{"compound": "an In vacancy with added 3 H near the interface of amorphous HfO2 on amorphous In2O3", "system": "3.0 Å into the amorphous In2O3 from interface 1", "method": "HISS", "remark": "one site in one model; includes a wider rearrangement of the stack; a broken-symmetry spin state; not checked against measurements", "Eb relative to 3 free H atoms (positive if bound), at fixed charge q = +2 [eV]": 13.71}